Q: What does r2SCAN+SOC give for the (110) surface of TaPd [P4/nmm, No. 129] (11.6-Å-thick slab) (remark: doubtful: it includes the strain energy of another functional's geometry)?
A: The surface energy is 2.27 J/m2.

Task: estimate the HSE06 result for the (112̄0) surface of ScO [R3̄m, No. 166] (9.8-Å-thick slab).
Answer: computed band gap 0.00 eV

Q: What does r2SCAN+SOC give for Mn substituting for Cu (site 2 of 2) in Y2Cu2Te [P-6m2] (25% Mn)?
A: The density of states N(E) averaged over approximately EF ± 0.4 eV is 0.564 states/eV per atom, the maximum local spin moment is 3.723 Bohr magnetons and the largest orbital moment magnitude on any atom is 0.011 Bohr magnetons.

Q: What does HSE06 give for a neutral H vacancy in Fr2PdH6 [Fm-3m] (36-atom cell)?
A: The average outward movement of the atoms coordinating the defect site is 0.032 Å and the largest displacement of a host atom is 0.058 Å.

Q: What does MACE-MPA-0 (machine-learned potential) give for Ge-site Pt (Pt_Ge) (site 2 of 3) in wollastonite-type CaGeO₃ (1-in-6 replacement)?
A: The substitutional energy is 5.76 eV.

Q: What does CHGNet 0.3.0 (machine-learned potential) give for Ga₂Al₉InP₆Sb₆ [P1, No. 1] (near configuration)?
A: The E_int of the pair (< 0 for attraction) is -0.098 eV.

Q: What does r2SCAN give for Gd2S3-type Y₂O₃?
A: The computed band gap is 3.30 eV.
Experiment gives Y2O3 (Ia-3) a band gap of 5.6 eV (approximate value).

Task: estimate the EAM (force field) result for FePtPdNi [I-4m2].
Answer: C44 93.02 GPa, Poisson's ratio from the Hill-averaged bulk and shear moduli 0.382, isotropic aggregate VP 4.420 km s⁻¹, aggregate shear-wave velocity VS 1.931 km s⁻¹ and θD from the mean sound velocity 277.2 K

Task: estimate the r2SCAN+D3(BJ) result for BiSb₅Se₉ [Cm, No. 8].
Answer: cell volume per atom 27.4 Å³/atom

Task: estimate the r2SCAN result for V₉Zn₂Si₁₆ [P1, No. 1] (distant pair) (remark: doubtful).
Answer: E_int of the pair (< 0 for attraction) 0.198 eV

Task: estimate the PBEsol result for Pt substituting for Zn in ilmenite-type ZnGeO3 [R-3] (1 in 8).
Answer: net magnetic moment of the simulation cell (spin only) 1.926 Bohr magnetons and maximum local spin moment 1.147 Bohr magnetons

Task: estimate the SOGGA result for Mg₄Au₃Cu [R3̄m, No. 166].
Answer: density of states N(E) averaged over approximately EF ± 0.4 eV 0.288 states/eV per atom

Q: What does r2SCAN give for Ga-site Ta (Ta_Ga) in Ga₂S₂Te [I4₁md, No. 109] (1-in-16 replacement)?
A: The lattice parameter a is 7.176 Å, the lattice parameter c is 10.29 Å, the average of the 4 shortest interatomic distances from the doping site is 2.470 Å and the relative change in volume per atom is 1.554 %.

Q: What does HSE06 give for the neutral He interstitial (Heᵢ) in X2-Sc₂SiO₅ (32-atom supercell)?
A: The computed widest DOS gap near the Fermi level EF is 6.378 eV and the computed HOMO-LUMO gap is 6.378 eV.

Q: What does PBEsol give for a neutral Mn vacancy (V_Mn) in MnCo₃Se₄ [P4̄3m, No. 215] (32-atom cell, μi = μi(pure element))?
A: The defect formation energy is 1.59 eV.

Q: What does r2SCAN give for At-site I (I_At) in Fr₂ThAt₆ [Fm3̄m, No. 225] (1-in-24 replacement)?
A: The substitutional energy is -0.17 eV.

Task: estimate the LDA result for P-site As (As_P) in a sheet of GeP (1-in-18 replacement).
Answer: CBM depth below vacuum 4.70 eV

Q: What does r2SCAN give for Ag2HgGeTe2S2 [C2]?
A: The mixing enthalpy with respect to I4̄ Ag₂HgGeTe₄ and I4̄ Ag₂HgGeS₄ is 26.64 meV per atom.

Q: What does TASK give for the (10-10) surface of HfRuGa [P-62m] (18.2 Å film)?
A: The density of states N(E) averaged over approximately EF ± 0.2 eV is 0.409 states/eV per atom.

Q: What does PBEsol give for CoNi₄ [I4/m, No. 87]?
A: The C13 is 185.3 GPa, the C33 is 328.4 GPa, the C44 is 162.6 GPa, the maximum local spin moment is 1.746 Bohr magnetons, the Poisson's ratio from the Hill-averaged bulk and shear moduli is 0.286 and the isotropic aggregate VP is 6.432 km s⁻¹.

Q: What does PBEsol give for RbPtO₆I [P312, No. 149]?
A: The C33 is 51.06 GPa, the C44 is 13.48 GPa, the Poisson's ratio from the Hill-averaged bulk and shear moduli is 0.305, the isotropic aggregate VP is 4.001 km s⁻¹, the aggregate shear-wave velocity VS is 2.121 km s⁻¹ and the θD from the mean sound velocity is 277.0 K.

Task: estimate the PBEsol result for SrNi₄P₂ [Cmmm, No. 65] (remark: without LO-TO splitting).
Answer: ω_max(Γ) 408 cm-1

Q: What does HSE06 give for Ga-site Al (Al_Ga) in Co₃GaC [Pm3̄m, No. 221] (1-in-7 replacement)?
A: The density of states N(E) averaged over approximately EF ± 0.4 eV is 0.323 states/eV per atom.

Task: estimate the r2SCAN result for Nb2Ti3C5 [C2/m].
Answer: shortest interatomic contact 2.133 Å